Calculated properties

* In6GaBi in P4/mmm, neutral Bi-on-Ga antisite, 32-atom cell: GGA-PBEsol density of states within about 0.4 eV of the Fermi level 0.488 states/eV per atom